First-principles data

## monoclinic LiScBr4 [P2/m, No. 10]
PET-OMAD-S+D3(BJ) (machine-learned potential) results
lowest optical-branch frequency at the BZ center (negative for an imaginary mode): 69.93 cm^-1